SnGe2Pb2 (Imm2, #44) | AM05+SOC (remark: doubtful: it includes the strain energy of another functional's geometry) | energy of formation 0.21 eV per atom
Zn2Pt3W (P4/mmm, #123) | hybrid DFT (HSE06) | energy of formation -0.55 eV per atom
ZnBeSeTe (R3m, #160) | DFT (PBEsol) | energy of formation -0.53 eV per atom
Pt2KAs2 (I4/mmm, #139) | PET-OMat-S (machine-learned potential) | energy of formation -0.42 eV per atom
Rh2Zn2InScO8 (C2/m, #12) | vdW-DF2 | energy of formation -1.88 eV per atom
RuTi2Nb (P4/mmm, #123) | rev-vdW-DF2 | energy of formation -0.37 eV per atom
HfMoPtS6 (P3m1) | r2SCAN+rVV10+SOC | energy of formation -1.00 eV per atom
cotunnite-type CaH2 (Pnma, #62) | TPSS | energy of formation -0.66 eV per atom [measured: formation enthalpy = -186.2 kJ/mol (298 K)]
GaMg2NaO4 (I-42m, #121) | MACE-MPA-0 (machine-learned potential) | energy of formation -2.36 eV per atom
Ta4ON (I-4m2) | MS0 | energy of formation -0.96 eV per atom
In4CuP4Se (R3m, #160) | rMS-RPBEl (remark: doubtful: it includes the strain energy of another functional's geometry) | energy of formation -0.14 eV per atom
Ti3TaC2N2 (P-6m2, #187) | DFT (r2SCAN) | energy of formation -1.26 eV per atom
SnPtLaLi (F-43m, #216) | DFT (PBEsol) | energy of formation -0.85 eV per atom
AlGaAu3Sb5 (R3m, #160) | PET-OMAD-S (machine-learned potential) | energy of formation 0.10 eV per atom
AlCuCa (P-6m2, #187) | mBEEF | energy of formation -0.19 eV per atom
Zn2ZrGe (I4/mmm, #139) | rev-vdW-DF2 | energy of formation -0.34 eV per atom
Pd2LaSr (P4/mmm, #123) | hybrid DFT (HSE06) (remark: doubtful: it includes the strain energy of another functional's geometry) | energy of formation -0.80 eV per atom
InPdBa (P-6m2, #187) | DFT (PBEsol) | energy of formation -0.52 eV per atom
InAsO4 (Cmcm, #63) | hybrid DFT (HSE06) | energy of formation -1.47 eV per atom [measured: InAsO4 (phase not stated): formation enthalpy = -233.8 kcal/mol (298 K)]
ordered AlAs0.25Sb0.75 (P-4m2, #115) | DFT (PBEsol) | energy of formation -0.17 eV per atom
Zr2RhZn (Fm-3m) | hybrid DFT (HSE06) | energy of formation -0.51 eV per atom
WScBaNaO6 (F-43m, #216) | DFT (PBEsol) | energy of formation -2.82 eV per atom
Pb2SiGe2C (P3m1) | DFT (LDA) | energy of formation 0.64 eV per atom
MgCa2Te3 (Cmcm, #63) | PET-OMAD-S (machine-learned potential) | energy of formation -1.26 eV per atom